| Formula | Space group | System | Functional | Remark | Result |
|---|---|---|---|---|---|
| reaction Ru(tmm)(CO)3* → Ru(CO)3* + tmm* on Ru(0001) precovered with 3.1 tmm per nm² | - | 1.59 nm² cell, tmm: trimethylenemethane | harmonic transition-state theory on optB88-vdW//rev-vdW-DF2 | the same calculation in rev-vdW-DF2 missed its lab check on clean surfaces' barriers; only an estimate, as no saddle converged; may be too fast, as any rise to the separated fragments isn't counted | log10 of the forward rate constant in s⁻¹ (200 °C) -19.9; log10 of the forward rate constant in s⁻¹ (300 °C) -14.9; log10 of the forward rate constant in s⁻¹ (400 °C) -11.4; log10 of the reaction probability per collision from the gas (300 °C, if the layer doesn't block it) -26.5 |
| the reaction Mo(C6H6)* → Mo(cyclo[CCHCHCHCHCH])* + H* on Si-terminated tetragonal MoSi2(112) | - | - | optB88-vdW//rev-vdW-DF2 | this method puts whole depositions too far uphill | reaction energy (each species adsorbed separately) -0.17 eV |
| F-covered monoclinic HfO2(-111), 18.3 F atoms/nm² | - | top Hf atom (originally bonded to already come out onto the surface, 6.3 Å from its site, and has 6 F) carrying 1 CH3 (the surface has 1 F fewer), rebuilt surface, 1.31 nm² simulation cell | r²SCAN+rVV10 | the surface has many rebuilt forms, and lower ones may exist; the surface is metastable, as it has a lower form | Bader charge of the Hf atom 2.72 e; total Bader charge of the ligands -0.53 e; outward displacement of the Hf atom 0.05 Å; length of the Hf atom's shortest bond to the surface 2.18 Å; number of the Hf atom's remaining bonds to the surface 3 |
| AlH2Cp adsorbed on Al-terminated Al3Ti(110) | - | - | r²SCAN+rVV10//rev-vdW-DF2 | the same calculation in rev-vdW-DF2 missed its lab check on binding energies | harmonic free energy of adsorption at 10 Pa (200 °C) -1.06 eV; harmonic free energy of adsorption at 10 Pa (300 °C) -0.78 eV; harmonic free energy of adsorption at 10 Pa (400 °C) -0.50 eV |
| outward diffusion of H at the ferromagnetic Ni(111) surface | - | H areal density 2.1 nm⁻², initial state: most stable site 2.15–4.3 Å deep, final state: most stable subsurface site ≤ 2.15 Å deep, no tunneling | BEEF-vdW + harmonic transition-state theory on rescaled rev-vdW-DF2 geometries and vibrations | - | log10 of the rate constant in s⁻¹ (200 °C) 7.6; log10 of the rate constant in s⁻¹ (300 °C) 8.6; log10 of the rate constant in s⁻¹ (400 °C) 9.2 |
| HfSiO4 | I41/amd | C migration by the interstitial mechanism, path: the lowest for long-range travel along one line, charge -2 | HSE06 hybrid DFT | a rival form or path lies close; not checked against measurements | lowest principal value of the saddle's elastic dipole less the ground state's orientation average (positive if it expands the crystal) -22.7 eV; middle principal value of the saddle's elastic dipole less the ground state's orientation average (positive if it expands the crystal) -7.8 eV; highest principal value of the saddle's elastic dipole less the ground state's orientation average (positive if it expands the crystal) -0.1 eV |
| gaseous ZrH4 | - | name: zirconium tetrahydride | ωB97M-V without VV10//ωB97X-D3(BJ) | not checked against measurements | mean static electronic polarizability 7.71 Å³ |
| aqueous-phase attack of the HF2⁻ ion that cleaves the Si–N bond of SiF3-NH2 (a cluster representing silicon nitride) | - | 3 extra explicit H2O, [etchant] = 1 M, second alternative to the lowest path found, associative | r²SCAN-D4/SMD//B3LYP-D4 | this method missed its lab check; rough, as a constrained structure stands in for a saddle; ωB97M-V's Si-N barriers are far below those from measured etch rates | Gibbs energy barrier at 25 °C (largest rise from the reactants or any minimum reached first) 60.5 kJ/mol |
| single Cs atom on unsupported 1H-phase MoS2 monolayer with a Mo vacancy and three of the S atoms bonded to it also missing, cut from the upper face | - | deposited from above, final relaxed position, 77 atoms in the periodic sheet | HSE06+rVV10 on r²SCAN+rVV10 geometries | - | highest filled level relative to the vacuum (on the atom's side) -4.94 eV; lowest empty level relative to the vacuum (on the atom's side) -3.99 eV |
| α-GaN | - | interstitial nitrogen (N_i), charge +1, spin 1, about Cs symmetry, nucleus: Ga with 4 N at 1.92 to 1.95 Å, 4.58 Å from the atom with the most spin, mean of 2 alike | r²SCAN on HSE06 geometries | the isotropic part lacks core polarization; in a test radical the isotropic part was over 25% off the all-electron value | isotropic ⁶⁹Ga hyperfine coupling a 8.03 MHz; axial ⁶⁹Ga hyperfine coupling b (A∥ = a + 2b) 1.01 MHz |
| O–P bond cleavage in adsorbed PO, leaving O* and P*, on NbSi2(10-12) with Si termination | - | - | harmonic transition-state theory on r²SCAN+rVV10//rev-vdW-DF2 | the same calculation in rev-vdW-DF2 missed its lab check on barriers | log10 of the forward rate constant in s⁻¹ (200 °C) 10.8; log10 of the forward rate constant in s⁻¹ (300 °C) 11.2; log10 of the forward rate constant in s⁻¹ (400 °C) 11.4 |
| antiparallel bilayer of PtS2 on HfS2 in AbC CbA stacking | - | registry given bottom first, anions in caps, strained to a shared lattice constant a | rev-vdW-DF2 | not checked against measurements; sensitive to the choice of valence shells | energy relative to AbC AcB stacking 77.38 meV per unit cell; interlayer spacing between the facing atomic planes 3.535 Å |
| the reaction CH3C(O)2CHC(CH)O* → CH3C(O)2CHC(C)O* + H* on Mo(110) | - | - | optB88-vdW//rev-vdW-DF2 | not checked against measurements | reaction energy (each species adsorbed separately) -0.30 eV |
| Ge-H scission by OH⁻ (aq., Ge(SiH3)F2-H cluster for SiGe) | - | 3 additional explicit water molecules, 1 M etchant, associative mechanism | PBE0-D3(BJ)/SMD//B3LYP-D4 | this method missed its lab check | Gibbs energy of the first intermediate relative to the separated reactants (adduct, 25 °C) -43.6 kJ/mol; Gibbs energy of the second intermediate relative to the separated reactants (with the bond broken and a new group on the center, 25 °C) 79.4 kJ/mol; Gibbs energy of the third transition state relative to the separated reactants (H transfer, 25 °C) 75.4 kJ/mol; Gibbs energy of the product complex relative to the separated reactants (25 °C) -60.6 kJ/mol |
| gaseous Ge(OH)3 | - | name: trihydroxogermanium | ωB97M-V without VV10//ωB97X-D3(BJ) | not checked against measurements | mean static electronic polarizability 6.88 Å³ |
| α-cristobalite SiO2(101) with 4.9 single silanols per nm² | - | band of the O-H stretch of OH bonded to Hf (the higher in wavenumber of 2 such; one mode per cell) at the reacting site after the step Hf-O-H* + SiCl4 → Hf-O-SiCl3* + HCl (earlier: HfCl4 binds at O-H and loses Cl as HCl, then H2O replaces the grafted group's Cl with OH, releasing HCl (three times)), 1.6 nm² cell | rev-vdW-DF2 | not checked against measurements; the product may have lower forms | infrared intensity (per cell, field normal to the surface) 7.3 km/mol |